Simulation summary

| formula | system | theory | r_min(Fe-Fe) within the cluster [angstrom] | shortest adsorbate–W(surface) distance [angstrom] | cluster charge by Bader (QTAIM) partitioning [e] | cluster-projected net spin moment, Hirshfeld scheme [μB] | cluster–support adhesion energy, E_adh (gas-phase cluster fixed in the adsorbed geometry as reference, positive for binding) [eV] |
|---|---|---|---|---|---|---|---|
| Fe cluster with 4 atoms on W(110) | lowest-energy 3D or upright configuration | r2SCAN+rVV10 | 2.39 | 2.43 | 0.07 | 11.9 | 9.64 |